{"formula": "hydroxylated (111) face of MgO with fluorine in place of 1.1 of the original 13.1 bridge-bonded OH groups per square nanometer", "case": "reaction OH(surface) + 1/2 F2(g) → F(surface) + 1/2 O2(g) + 1/2 H2(g), 0.92 nm² cell", "xc": "rev-vdW-DF2//r2SCAN+rVV10", "remark": "not checked against measurements", "integral reaction energy at this coverage, averaged from zero coverage [eV]": -1.20}
{"formula": "initially adsorbate-free bixbyite Y2O3(111) with 9.3 O per nm² swapped for S", "case": "reaction O(surface) + H2S(g) → S(surface) + H2O(g), 1.94 nm² cell", "xc": "HSE06//r2SCAN+rVV10", "remark": "not checked against measurements; a rebuilt layer, which a real surface needn't reach", "integral reaction energy at this coverage, averaged from zero coverage [eV]": 0.13, "mean reaction energy between 6.2 nm⁻² and this coverage [eV]": 0.35}
{"formula": "NH2-functionalized reconstructed α-cristobalite SiO2(101) after adsorbing 3.7 HCl per square nanometre", "case": "reaction HCl(g) → HCl(surface, split or whole), 1.63 nm² cell", "xc": "rev-vdW-DF2//r2SCAN+rVV10", "remark": "not checked against measurements; the surface is metastable, as it has a lower form", "integral reaction energy at this coverage, averaged from zero coverage [eV]": -0.94, "mean reaction energy between 2.5 nm⁻² and this coverage [eV]": -0.93}
{"formula": "AlN (10-10) slab with every top Al bonded to one NH2 and every top N to one H, after swapping 2.2 NH2/nm² for Br", "case": "reaction NH2(surface) + HBr(g) → Br(surface) + NH3(g), 0.93 nm² cell", "xc": "HSE06//r2SCAN+rVV10", "remark": "not checked against measurements", "integral reaction energy at this coverage, averaged from zero coverage [eV]": -0.93, "mean reaction energy between 1.1 nm⁻² and this coverage [eV]": -0.90}
{"formula": "initially bare Nb(110), after adsorbing 26.1 H per nm²", "case": "reaction 1/2 H2(g) → H(surface), 0.92 nm² cell", "xc": "rev-vdW-DF2//r2SCAN+rVV10", "remark": "r2SCAN+rVV10 missed its lab check", "integral reaction energy at this coverage, averaged from zero coverage [eV]": -0.67, "mean reaction energy between 19.5 nm⁻² and this coverage [eV]": -0.43}
{"formula": "Ir(111) slab, initially bare, with O surface coverage of 7.9 atoms per square nanometre", "case": "reaction 1/2 O2(g) → O(surface), 0.76 nm² cell", "xc": "RPBE//r2SCAN+rVV10", "remark": "r2SCAN+rVV10 missed its lab check", "integral reaction energy at this coverage, averaged from zero coverage [eV]": -1.21, "mean reaction energy between 5.2 nm⁻² and this coverage [eV]": -0.96}
{"formula": "α-MoO3(010) (initially bare) after replacement of 1.5 O/nm² with 2 Cl per O", "case": "reaction O(surface) + Cl2(g) → 2 Cl(surface) + 1/2 O2(g), 1.29 nm² cell", "xc": "HSE06//r2SCAN+rVV10", "remark": "not checked against measurements; a rebuilt layer, which a real surface needn't reach; the slab may be too thin", "integral reaction energy at this coverage, averaged from zero coverage [eV]": 1.31}
{"formula": "InP(110) surface carrying 4.1 adsorbed nitrogen atoms per nm², with no adsorbates beforehand", "case": "reaction NH3(g) → N(surface) + 3/2 H2(g), 1.47 nm² cell", "xc": "r2SCAN+rVV10", "remark": "this method missed its lab check on metals; a rebuilt layer, which a real surface needn't reach", "integral reaction energy at this coverage, averaged from zero coverage [eV]": 1.04}